Simulation summary

1. SrCu2BS4 (I-42m): DFT-r2SCAN electronic density of states at the Fermi level N(EF) 0.45 per eV per atom
2. cubic Fe₁₅Rh (No. 221): r2SCAN+SOC local orbital moment on Rh for spin quantisation along the a axis 0.038 μB
3. tetragonal VNi₅Zn₄ (No. 123): DFT-r2SCAN average volume per atom 11.6 Å³ per atom
4. triclinic C₁₃H₁₁N₃O (No. 2): DFT-HSE06 calculated band gap 3.57 eV